According to RPBE, InB₃N₄ (P3m1) has a N(E) within ~0.2 eV of EF of 0.137 states/eV per atom.

According to PBE, CoZnOS (P3m1) ((0001) biaxial strain, ε = +1.2%) has a N(E) within ~0.2 eV of EF of 0.260 states/eV per atom, an average electron speed at the Fermi level of 1.497 10⁵ m/s, a spin polarization ratio near the Fermi energy of -85.13 % and a maximum site-projected spin moment of 2.581 μB.

According to PBEsol, ε-Ag3Sn (Pmmn) (+2.4% biaxial strain in the (001) plane) (remark: doubtful: the k-mesh, or the interpolation on it, may be too coarse) has a N(E) within ~0.2 eV of EF of 0.240 states/eV per atom.

At the LDA level, AsTe (Fm3̄m) (ε_biax = +1% in the (001) plane, all other strains zero) shows a N(E) within ~0.2 eV of EF of 0.523 states/eV per atom, an average electron speed at the Fermi level of 15.04 10⁵ m/s, an E_strained − E_unstrained of 2.618 meV per atom and an average in-plane stress (σxx + σyy)/2 (tensile > 0) of 1.809 GPa.

According to PBEsol, A15 Ta₃Au (Pm3̄n) ((110) biaxial strain, ε = +3%) has a N(E) within ~0.2 eV of EF of 1.332 states/eV per atom and an average in-plane stress (σxx + σyy)/2 (tensile > 0) of 8.454 GPa.

According to LDA (VWN), cubic NiO ((001) biaxial strain, ε = -1.2%) (remark: not the ground state; doubtful) has a N(E) within ~0.2 eV of EF of 0.990 states/eV per atom, an average electron speed at the Fermi level of 4.003 10⁵ m/s and a maximum site-projected spin moment of 0.000 μB. In the lab, unstrained NiO (rock salt, Fm-3m) shows an ordered moment of 2 μB (for Ni).

According to r2SCAN, Sr2HfRuO6 (C2/m) (+3% biaxial strain in the (001) plane) has a N(E) within ~0.2 eV of EF of 0.187 states/eV per atom, a spin polarization ratio near the Fermi energy of -100 %, a maximum site-projected spin moment of 1.485 μB, an E_strained − E_unstrained of 16.16 meV per atom and an average in-plane stress (σxx + σyy)/2 (tensile > 0) of 7.027 GPa.

According to PBEsol, HfRuSi (F-43m) has a N(E) within ~0.2 eV of EF of 1.267 states/eV per atom and an average electron speed at the Fermi level of 3.065 10⁵ m/s.